1. orthorhombic CaPd₆In₆ (Immm, No. 71): RPBE (remark: −1.56 eV on another face) RPBE adsorption energy of S -1.353 eV
2. orthorhombic Mn₁₁Ge₈ (Pnma, No. 62), (001) surface: RPBE RPBE adsorption energy of S -1.70 eV
3. orthorhombic TbPt₄Ag (Cmmm, No. 65), (001) surface, slab: large: RPBE RPBE adsorption energy of S -1.676 eV
4. anti-CdCl2-type yttrium hypocarbide, (0001) surface: RPBE RPBE adsorption energy of S -3.37 eV
5. Ti2NbPd (Fm-3m), (100) surface, slab: large: RPBE RPBE adsorption energy of S -3.639 eV
6. hexagonal Mn₅Si₃ (P6₃/mcm, No. 193), (101̄2) surface, slab: large: RPBE RPBE adsorption energy of S -1.66 eV
7. monoclinic CuHgAuSnTe₃S (Cm, No. 8), (001) surface: RPBE (remark: relaxed again to a volume 11% larger than its try's) RPBE adsorption energy of S 0.69 eV
8. Pd6Al (R-3m): RPBE (remark: −1.47 eV and −1.76 eV on other faces) RPBE adsorption energy of S -1.172 eV
9. Ni2As (Cmc21): RPBE (remark: −0.87 eV on another face) RPBE adsorption energy of S -1.514 eV
10. L12 Cu3Au (Pm-3m), (111) surface: RPBE RPBE adsorption energy of S -0.935 eV